r2SCAN meta-GGA gives melilite-type Sr2ZnGe2OS6 (absolute temperature 600 K) a lattice thermal conductivity within one 100 nm grain (a) of 0.89 W/(m K), a lattice thermal conductivity within one 100 nm grain (b) of 0.89 W/(m K) and a lattice thermal conductivity within one 100 nm grain (c) of 0.85 W/(m K).